First-principles data

Ba₂Nd₃Te₆ [C2/m] was studied in r2SCAN+rVV10, where its volume per atom equals 39 A^3/atom.